| formula | space group | system | theory | remark | result |
|---|---|---|---|---|---|
| AuPt | #194 | - | DFT (PBEsol) | - | volume 16.0 Å³ per atom |
| LaAuO2 | R-3m | +1% biaxial strain in the (0001) plane | DD-r2SCANH | - | theoretical smallest direct gap 4.496 eV |
| GaScN$_{2}$ | #156 | -1.5% [1$\bar{1}$00] uniaxial strain | GLLB-SC | - | theoretical band gap 3.76 eV |
| α-WC | - | -3% (11$\bar{2}$0) biaxial strain | PET-MAD-S 1.6 (machine-learned potential) | without LO-TO splitting | top optical phonon 658 cm⁻¹ |
| NaICl$_{2}$ | #15 | -1% (001) biaxial strain | MACE-MPA-0 (machine-learned potential) | - | energy relative to the unstrained cell 0.290 meV/atom; mean in-plane stress, positive in tension -0.127 GPa |
| Zn$_{2}$STe | #160 | +2% (10$\bar{1}$0) biaxial strain | GLLB-SC | - | theoretical smallest direct gap 0.596 eV |
| La2AsN | P4/mmm | - | r2SCAN meta-GGA | without LO-TO splitting | top optical phonon 208 cm⁻¹ |
| CdAg$_{2}$SiSeTe$_{3}$ | #8 | - | HISS | - | bulk modulus 47 GPa |